PBE predicts that Pb2SSe (P-4m2) has a min. optical phonon freq. at Γ (imag. as negative) of 21.85 cm⁻¹. LDA predicts that Al2TeSe (P63mc) has a min. optical phonon freq. at Γ (imag. as negative) of 18.42 cm⁻¹. SevenNet-0 (machine-learned potential) predicts that CuSrOF (P4/nmm) has a min. optical phonon freq. at Γ (imag. as negative) of -182.6 cm⁻¹. PET-MAD-S 1.6 (machine-learned potential) predicts that CuZrSi2 (P4/nmm) (-3% biaxial strain in the (001) plane) has a min. optical phonon freq. at Γ (imag. as negative) of 147.4 cm⁻¹. SevenNet-0 (machine-learned potential) predicts that Pb2RuZrO6 (I4/m) has a min. optical phonon freq. at Γ (imag. as negative) of -87.49 cm⁻¹. MACE-MPA-0 (machine-learned potential) predicts that GaLaSrO4 (I4mm) (on the lattice of SrLaAlO4) has a min. optical phonon freq. at Γ (imag. as negative) of 106.1 cm⁻¹. PBEsol predicts that NbZrN2 (P-6m2) (+1% biaxial strain in the (0001) plane, other dimensions held) has a min. optical phonon freq. at Γ (imag. as negative) of 155.7 cm⁻¹. PBE predicts that Al2S3 (R-3c) has a min. optical phonon freq. at Γ (imag. as negative) of 163.1 cm⁻¹ and a one-third of the trace of the high-frequency dielectric tensor of 7.216. PET-OMat-S (machine-learned potential) gives Bi2SnMg (R3m) a min. optical phonon freq. at Γ (imag. as negative) of 29.47 cm⁻¹. PBE gives SnGe2SiO8 (Pmmm) a min. optical phonon freq. at Γ (imag. as negative) of 95.38 cm⁻¹. PBE predicts that CdMgS2 (R-3m) (at 4 GPa) has a min. optical phonon freq. at Γ (imag. as negative) of 121.8 cm⁻¹. PET-MAD-S 1.6 (machine-learned potential) gives Ti3Zr3Hf2Si8 (Pmm2) a min. optical phonon freq. at Γ (imag. as negative) of -95.66 cm⁻¹. PBEsol gives CdSnSeTe (P4/mmm) a min. optical phonon freq. at Γ (imag. as negative) of -41.47 cm⁻¹. PET-OMat-S (machine-learned potential) predicts that a sheet of YLuCl6 has a min. optical phonon freq. at Γ (imag. as negative) of 56.87 cm⁻¹. rev-vdW-DF2 predicts that ZrN (P63/mmc) (+0.5% uniaxial strain along [0001]) has a min. optical phonon freq. at Γ (imag. as negative) of 174.3 cm⁻¹. PBEsol gives Cs2InYBr6 (Fm-3m) (on the lattice of Cs2NaYBr6) a min. optical phonon freq. at Γ (imag. as negative) of -41.87 cm⁻¹. PET-OMAD-S (machine-learned potential) predicts that TaSiC2 (P63mc) has a min. optical phonon freq. at Γ (imag. as negative) of 56.01 cm⁻¹. PBE predicts that InBP2 (P-4m2) has a min. optical phonon freq. at Γ (imag. as negative) of 117.0 cm⁻¹. MACE-MPA-0 (machine-learned potential) predicts that La4P2S3 (P-6m2) has a min. optical phonon freq. at Γ (imag. as negative) of -30.03 cm⁻¹. PET-OMat-S (machine-learned potential) predicts that Li4CoF7 (F-43m) has a min. optical phonon freq. at Γ (imag. as negative) of 73.59 cm⁻¹. PBE gives cotunnite HfO2 (Pnma) (+2% biaxial strain in the (010) plane) a min. optical phonon freq. at Γ (imag. as negative) of 76.82 cm⁻¹, a one-third of the trace of the high-frequency dielectric tensor of 5.698 and a long-wavelength refractive index n∞ averaged over polarisation directions of 2.387. As measured, unstrained HfO2 (phase not stated) has an electronic permittivity of 4 (from refractive index squared) and a refractive index of 1.95 (infrared). Tersoff (force field) predicts that open-framework Si (Si24) (Cmcm) has a min. optical phonon freq. at Γ (imag. as negative) of 60.57 cm⁻¹. MACE-MPA-0 (machine-learned potential) predicts that WTa3Si8 (Immm) has a min. optical phonon freq. at Γ (imag. as negative) of 107.8 cm⁻¹. PET-OMat-S (machine-learned potential) predicts that GeSe2 (I-42d) (+4.5% uniaxial strain along [001], other dimensions held) has a min. optical phonon freq. at Γ (imag. as negative) of 45.33 cm⁻¹.